Simulation summary

At the DFT-LDA level, tetragonal Ba2RbSbO (P4/mmm) (remark: doubtful: the gap is so narrow that the bands may be crossed or inverted) shows a computed lowest direct bandgap of 0.062 eV.
At the DFT-LDA level, CdGeP2 chalcopyrite ((110)-plane biaxial strain: -3%) shows a softest optical mode frequency at q = 0 (negative if unstable) of 53.20 cm^-1.
At the DFT (PBEsol) level, trigonal CuPt2LaSi2 (P-3m1) (keeping the LaPt2PdSi2 lattice) shows a DOS near E_F (about ±0.2 eV) of 0.534 states/eV per atom, a direction-averaged Drude plasma frequency of 5.277 eV, a Drude ħω_p (ab-plane component) of 5.985 eV, a Drude plasma energy ħω_p along the c axis of 3.448 eV, a ρ × λ (directional average) of 11.34 10⁻¹⁶ Ω m² and a product of resistivity and electron mean free path in the ab plane of 9.367 10⁻¹⁶ Ω m².
At the vdW-DF3-opt1 level, tetragonal Mg4CsPAs2 (P4/mmm) shows a ΔH_f of -0.7 eV per atom.
According to r2SCAN meta-GGA, Ga2Si2O7 (C2/m) has a ΔH_f of -2.6 eV per atom.
At the r2SCAN meta-GGA level, cubic AuMoNb2 (Fm-3m) shows a V/N of 17 Å³ per atom.
According to HSE03, In4AlSb2P3 (Cm) has a V/N of 28 Å³ per atom.
According to r2SCAN meta-GGA, monoclinic Ni2CoPt6Cd3 (C2/m) has a total magnetic moment per atom of 0.4 Bohr magnetons per atom.
At the r2SCAN+D3(BJ) level, BaMgAgGe2 (I-4m2) shows a DOS near E_F (about ±0.2 eV) of 0.251 states/eV per atom.
According to DFT (PBEsol), orthorhombic AlCuRu2 (Pmmm) (keeping the Pt2CuAl lattice) has a DOS near E_F (about ±0.2 eV) of 1.432 states/eV per atom, a ⟨v_F⟩ of 2.918 10⁵ m/s, a direction-averaged Drude plasma frequency of 5.942 eV and a ρ × λ (directional average) of 5.422 10⁻¹⁶ Ω m².
According to HSE12s, ZrRh2Li (P4/mmm) has a DOS near E_F (about ±0.2 eV) of 0.340 states/eV per atom and a ⟨v_F⟩ of 6.711 10⁵ m/s.
At the r2SCAN+D3(BJ)-ATM+SOC level, BaScSiF (P4/nmm) shows a computed lowest direct bandgap of 0.866 eV.
According to DFT (PBEsol), tetragonal YLaO2H2 (P-4m2) has a V/N of 13 Å³ per atom.
At the PBEsol+D3(BJ)-ATM level, cubic TaKF6 (Fm-3m) (keeping the RbTaF6 lattice) (remark: without LO-TO splitting) shows a highest-frequency Γ mode without LO–TO splitting of 672 cm^-1.
At the OFR2 level, hexagonal MgFrI3 (P6_3/mmc) shows a directional harmonic mean hole mass ⟨1/m_h*⟩⁻¹ of 0.971 m₀.
At the DFT-LDA level, tetragonal HgPtTi (P4/nmm) ([100], [001] shear strain component = +2.4%) shows a computed bandgap energy of 0.0 eV.
At the r2SCAN meta-GGA level, HfN (P63/mmc) (on the lattice of NbN) shows a DOS near E_F (about ±0.2 eV) of 0.296 states/eV per atom and a ⟨v_F⟩ of 5.579 10⁵ m/s.
According to HISS, rhombohedral NiO (R-3m) has a total magnetic moment per atom of 0.0 Bohr magnetons per atom.
According to DFT (PBEsol), Cu2InAlS3Se (P1) has a transverse elastic wave velocity in the polycrystal of 2.526 km/s and an elastic Debye temperature θ_D of 310.3 K.
At the PET-OMat-S+D3(BJ) (machine-learned potential) level, Cs2La2ZnCdSe6 (Amm2) shows a Hill-averaged shear modulus G_H of 12.81 GPa, a polycrystalline Young's modulus (Hill) of 32.27 GPa, a VRH Poisson's ratio of 0.259, a longitudinal wave velocity of the polycrystalline aggregate of 2.788 km/s, a transverse elastic wave velocity in the polycrystal of 1.590 km/s and an elastic Debye temperature θ_D of 164.6 K.
At the HSE06 hybrid DFT level, Sr2Pd (I4/mmm) shows a softest optical mode frequency at q = 0 (negative if unstable) of 50.95 cm^-1.
At the r2SCAN meta-GGA level, cubic AlMoTaTi (F-43m) shows a Hill-averaged shear modulus G_H of 61.73 GPa, a polycrystalline Young's modulus (Hill) of 166.3 GPa, an elastic stiffness constant C11 of 228.3 GPa, an elastic stiffness constant C12 of 158.3 GPa, an elastic stiffness constant C44 of 90.24 GPa and a VRH Poisson's ratio of 0.347.
According to PET-MAD-S 1.6+D3(BJ) (machine-learned potential), orthorhombic ZnLiFrTeSe (C222_1) has a bulk modulus B of 25 GPa.
At the DD-r2SCANH level, cubic PtZrGe (F-43m) ((001)-plane biaxial strain: -3%) shows a computed bandgap energy of 1.5 eV.